Computed values

LaScSe₃ in Pnma / PBEsol (remark: without LO-TO splitting) / highest zone-center phonon 271 cm⁻¹
TiNbSe₄ in P2/m / GFN1-xTB (tight binding) (remark: doubtful: it relaxed to a cell whose proportions differ from the given one's by over 8%; without LO-TO splitting) / highest zone-center phonon 290 cm⁻¹